Calculated properties

[r²SCAN] ordered AgTe0.5S0.5 (No. 7), neutral Ag vacancy (next to 3 Ag, 2 S and 1 Te), 32-atom cell, from the pure elements (remark: doubtful: it includes the strain energy of another functional's geometry): ΔEf = 0.24 eV
[r²SCAN] Ga5Al2N5P2 (No. 8): formation energy from the elements = -0.65 eV/atom
[PBEsol] Ag5CuAl4 (Pm), neutral Ag-on-Al antisite (site 4 of 4), 40-atom cell: density of states N(E) averaged over approximately EF ± 0.4 eV = 0.261 states/eV per atom
[r2SCAN+D3(BJ)] Y4TaN5 (No. 79), (110) surface plane, 21.1 Å film (remark: doubtful: it includes the strain energy of another functional's geometry): surface formation energy = 2.18 J m-2
[BEEF-vdW] LuRhSn (No. 157), neutral Lu vacancy, 27-atom cell: density of states N(E) averaged over approximately EF ± 0.4 eV = 0.574 states/eV per atom
[HSE06] MgMn2Zn3Se6 (No. 189): maximum local spin moment = 4.506 Bohr magnetons
[HSE06] Y6GeP2Se3 (P-1), neutral Se vacancy (site 2 of 2), 36-atom cell: density of states N(E) averaged over approximately EF ± 0.4 eV = 0.258 states/eV per atom
[optB88-vdW] CaPdIn (No. 157): density of states N(E) averaged over approximately EF ± 0.4 eV = 0.505 states/eV per atom
[PET-OMat-S (machine-learned potential)] CsHSe (No. 160): K0 = 8 GPa
[PBEsol] CuCoCl3Br (No. 1): transverse wave speed cT in a polycrystalline solid = 1.253 km/s, elastic Debye temperature θD = 140.2 K
[HSE06] MgAlB4 (No. 191), Sn at the Mg position, 1 in 4 (remark: doubtful: it includes the strain energy of another functional's geometry): substitution energy E_sub = 3.16 eV
[PBEsol] Ti2IrSi2 (No. 12), (010) surface plane, 3.9 Å film: surface formation energy = 2.40 J m-2
[rev-vdW-DF2] Hf3Zr2S5Se5 (Cm), sheet, 2 layers (remark: doubtful): conduction-band effective mass = 0.38 m₀
[r2SCAN+D3(BJ)] Ga8BiSe7 (No. 12), close pair (remark: doubtful): calculated width of the largest electronic gap close to EF = 0.469 eV
[PBEsol] HfTi2C (Cmmm), neutral Ti vacancy, 36-atom cell: density of states N(E) averaged over approximately EF ± 0.4 eV = 0.898 states/eV per atom
[r²SCAN] Y2SnTe4 (No. 12): lattice parameter a = 16.53 angstrom, unit-cell parameter b = 4.410 angstrom, lattice constant c = 7.652 angstrom, density = 5.338 g/cm^3, mean NN distance = 3.070 angstrom, conventional-cell β = 115.8 deg